Calculated properties

α-Mg2C3(001) surface (9.3 Å film) was studied in AM05, where its E_vac − E_VBM equals 3.3 eV.